Simulation summary

* a-InZnO (In:Zn = 1:5), Zn atom (bonded to 4 O; 3.52 Å from the defect) at interstitial H (charge +1; as a hydroxyl; nearest metals Zn at 2.4 Å, Zn at 2.5 Å, Zn at 2.5 Å, Zn at 2.6 Å and In at 2.7 Å): r2SCAN (remark: such values missed their lab check; a learned potential made the glass) C_Q(⁶⁷Zn) 25.5 MHz, η$_Q$ 0.88
* a-GaZnO (Ga:Zn = 1:1), Zn atom (bonded to 4 O; 3.44 Å from the defect) (the lower in coupling of 2 such) at an O vacancy holding two H (charge +2; as one H on metal and a hydroxyl; the missing O was bonded to 2 Ga and 1 Zn; nearest metals Zn at 1.7 Å, Ga at 1.8 Å, Ga at 3.0 Å, Ga at 3.1 Å and Ga at 3.6 Å): r2SCAN (remark: such values missed their lab check; a learned potential made the glass; includes a lasting rearrangement of the glass) C_Q(⁶⁷Zn) 19.8 MHz, η$_Q$ 0.56
* a-InZnO (In:Zn = 2:1), Zn atom (bonded to 3 O; to 4 O without the defect; 2.95 Å from the defect) at interstitial H (charge -1; as a hydroxyl; nearest metals Zn at 2.5 Å, Zn at 2.6 Å, In at 2.7 Å, In at 2.8 Å and In at 2.9 Å): LAK on r2SCAN geometries (remark: such values missed their lab check; a learned potential made the glass; metals trap two of the electrons, and in HSE06 such forms are almost never as stable as charge +1; includes a lasting rearrangement of the glass) C_Q(⁶⁷Zn) 49.2 MHz
* amorphous In-Zn oxide (In:Zn = 1:2), Zn atom (bonded to 4 O; 3.85 Å from the defect) at an O vacancy holding one H (charge +1; as H on metal; the missing O was bonded to 1 In and 3 Zn; nearest metals Zn at 1.7 Å, In at 1.9 Å, Zn at 2.2 Å, Zn at 2.7 Å and In at 3.3 Å): r2SCAN (remark: such values missed their lab check; a learned potential made the glass; the sign means little, as η is near 1) C_Q(⁶⁷Zn) 12.7 MHz, η$_Q$ 0.99
* a-InZnO (In:Zn = 1:3), Zn atom (bonded to 4 O; 2.59 Å from the defect) at interstitial H (charge -1; as a hydroxyl; nearest metals In at 2.5 Å, Zn at 2.5 Å, Zn at 2.6 Å, Zn at 2.6 Å and Zn at 2.7 Å): LAK on r2SCAN geometries (remark: such values missed their lab check; a learned potential made the glass; it may ionize in a larger cell; metals trap two of the electrons, and in HSE06 such forms are almost never as stable as charge +1; includes a lasting rearrangement of the glass) C_Q(⁶⁷Zn) 19.0 MHz
* a-GaZnO (Ga:Zn = 1:5), Zn atom (bonded to 4 O; 3.96 Å from the defect) at an O vacancy (charge 0; the missing O was bonded to 1 Ga and 3 Zn; nearest metals Zn at 1.6 Å, Ga at 1.6 Å, Zn at 2.4 Å, Zn at 2.4 Å and Ga at 3.2 Å): HSE06 on r2SCAN geometries (remark: such values missed their lab check; a learned potential made the glass) C_Q(⁶⁷Zn) -14.0 MHz
* a-GaZnO (Ga:Zn = 1:2), Zn atom (bonded to 4 O; 3.40 Å from the defect) at interstitial H (charge -1; as H on metal; nearest metals Ga at 1.6 Å, Zn at 1.7 Å, Zn at 2.8 Å, Ga at 3.1 Å and Zn at 3.4 Å): LAK on r2SCAN geometries (remark: such values missed their lab check; a learned potential made the glass; usually not the lowest form at this charge; includes a lasting rearrangement of the glass) C_Q(⁶⁷Zn) -26.7 MHz
* amorphous indium gallium zinc oxide with an atomic ratio of In:Ga:Zn = 1:1:4, Zn atom (bonded to 4 O at 1.95 to 2.02 Å), melt-quench model no. 5, without defects: r2SCAN (remark: such values missed their lab check; a learned potential made the glass) C_Q(⁶⁷Zn) -8.6 MHz, η$_Q$ 0.83
* amorphous In-Ga-Zn oxide (In:Ga:Zn = 2:1:3), Zn atom (bonded to 4 O at 1.97 to 2.02 Å), defect-free, quenched sample 5: r2SCAN (remark: such values missed their lab check; a learned potential made the glass; the sign means little, as η is near 1) C_Q(⁶⁷Zn) 11.8 MHz, η$_Q$ 0.96
* a-InZnO (In:Zn = 1:1), Zn atom (bonded to 4 O; 3.63 Å from the defect) at an O vacancy holding one H (charge +1; as H on metal; the missing O was bonded to 1 In and 2 Zn; nearest metals Zn at 1.7 Å, Zn at 1.9 Å, In at 2.2 Å, Zn at 3.3 Å and Zn at 3.5 Å): r2SCAN (remark: such values missed their lab check; a learned potential made the glass) C_Q(⁶⁷Zn) -14.9 MHz, η$_Q$ 0.27
* amorphous indium gallium zinc oxide with an atomic ratio of In:Ga:Zn = 1:3:2, Zn atom (bonded to 5 O; to 4 O without the defect; 3.35 Å from the defect) at an O vacancy holding two H (charge 0; as two H on metals; the missing O was bonded to 2 Ga and 2 Zn; nearest metals Zn at 1.9 Å, Ga at 2.0 Å, Ga at 2.1 Å, Zn at 2.4 Å and Zn at 3.4 Å): LAK on r2SCAN geometries (remark: such values missed their lab check; a learned potential made the glass) C_Q(⁶⁷Zn) -23.9 MHz
* amorphous In-Ga-Zn oxide (In:Ga:Zn = 1:3:6), Zn atom (bonded to 4 O; 2.73 Å from the defect) at interstitial H (charge +1; as a hydroxyl; nearest metals Ga at 2.2 Å, Zn at 2.3 Å, Zn at 2.3 Å, Zn at 2.7 Å and Zn at 2.8 Å): r2SCAN (remark: such values missed their lab check; a learned potential made the glass; includes a lasting rearrangement of the glass) C_Q(⁶⁷Zn) 23.7 MHz, η$_Q$ 0.66
* a-GaZnO (Ga:Zn = 2:1), Zn atom (bonded to 4 O; 3.91 Å from the defect) at interstitial H (charge +1; as a hydroxyl; nearest metals Zn at 2.4 Å, Ga at 2.4 Å, Ga at 2.6 Å, Zn at 2.6 Å and Ga at 2.8 Å): LAK on r2SCAN geometries (remark: such values missed their lab check; a learned potential made the glass; includes a lasting rearrangement of the glass) C_Q(⁶⁷Zn) 25.3 MHz
* amorphous indium gallium zinc oxide with an atomic ratio of In:Ga:Zn = 1:4:1, Zn atom (bonded to 3 O and 1 H; to 5 O without the defect; 1.71 Å from the defect) at an O vacancy holding two H (charge +2; as one H on metal and a hydroxyl; the missing O was bonded to 1 In, 1 Ga and 2 Zn; nearest metals Zn at 1.9 Å, Zn at 2.0 Å, Ga at 2.2 Å, In at 2.4 Å and Ga at 3.5 Å): HSE06 on r2SCAN geometries (remark: such values missed their lab check; a learned potential made the glass; the structure isn't a minimum in HSE06) C_Q(⁶⁷Zn) -25.2 MHz